Calculated properties

formula & symmetry & theory & formation energy per atom [eV per atom] \\
\hline
Sc$_{2}$C & P6$_{3}$/mmc & DFT (r2SCAN) & -0.6 \\